DFT results

Q: What does HSE give for ordered Ge$_{1.5}$Si$_{1.5}$C$_{2}$ (R3m) (at 4 GPa)?
A: The density of states within about 0.2 eV of the Fermi energy is 0.147 states/eV per atom.

Task: estimate the GAM result for In5CN4 (I4/m) (+1.5% biaxial strain in the (110) plane).
Answer: density of states within about 0.2 eV of the Fermi energy 0.519 states/eV per atom

Task: estimate the HSE result for TaZrAl$_{4}$ (F-43m).
Answer: density of states within about 0.2 eV of the Fermi energy 0.311 states/eV per atom

Task: estimate the GGA-PBEsol result for AgCuBi (I4/mmm) (-2.4% uniaxial strain along [100]).
Answer: density of states within about 0.2 eV of the Fermi energy 0.397 states/eV per atom, strain-induced change in total energy 2.269 meV per atom and uniaxial tensile stress (negative in compression) -1.604 GPa

Q: What does LAK give for Sc$_{4}$BiSe$_{3}$ (Pmmm) (-1.2% uniaxial strain along [010])?
A: The density of states within about 0.2 eV of the Fermi energy is 0.552 states/eV per atom.

Q: What does GGA-PBEsol give for La$_{6}$SnPb$_{2}$ (Amm2)?
A: The density of states within about 0.2 eV of the Fermi energy is 1.025 states/eV per atom.

Task: estimate the HSE result for WCo$_{3}$Si$_{5}$ (I-4m2) (+1.6% biaxial strain in the (001) plane).
Answer: density of states within about 0.2 eV of the Fermi energy 0.213 states/eV per atom, strain-induced change in total energy 6.435 meV per atom and mean biaxial stress (tension positive) 4.216 GPa

Task: estimate the HSE06+D3(BJ) result for NbS$_{2}$ (R-3m).
Answer: density of states within about 0.2 eV of the Fermi energy 0.530 states/eV per atom and Fermi velocity averaged over the Fermi surface 5.045 10⁵ m/s

Q: What does revTPSS give for β-Cr$_{2}$N (P-31m) (-1.6% uniaxial strain along [0001])?
A: The density of states within about 0.2 eV of the Fermi energy is 1.008 states/eV per atom.

Q: What does LAK give for Pt$_{3}$S$_{2}$Se$_{2}$Te$_{2}$ (P3m1) (+3% uniaxial strain along [11-20])?
A: The density of states within about 0.2 eV of the Fermi energy is 0.235 states/eV per atom.

Task: estimate the LDA result for Mg$_{2}$HfAl (P4/mmm).
Answer: density of states within about 0.2 eV of the Fermi energy 0.438 states/eV per atom and Fermi velocity averaged over the Fermi surface 5.260 10⁵ m/s

Q: What does rev-vdW-DF2 give for SnTi$_{2}$S$_{2}$Se$_{4}$ (P3m1)?
A: The density of states within about 0.2 eV of the Fermi energy is 0.201 states/eV per atom.

Q: What does SCAN give for Rb$_{2}$KHg$_{3}$Bi$_{2}$ (R-3m)?
A: The density of states within about 0.2 eV of the Fermi energy is 0.685 states/eV per atom.

Q: What does BEEF-vdW give for Y$_{4}$Sb$_{3}$Se (Pmm2)?
A: The density of states within about 0.2 eV of the Fermi energy is 0.361 states/eV per atom.

Q: What does SCAN give for TaSn$_{2}$SSe$_{5}$ (P3m1) (-0.75% biaxial strain in the (0001) plane)?
A: The density of states within about 0.2 eV of the Fermi energy is 0.257 states/eV per atom.

Task: estimate the LAK result for Sc2Rh6B (Fm-3m).
Answer: density of states within about 0.2 eV of the Fermi energy 0.600 states/eV per atom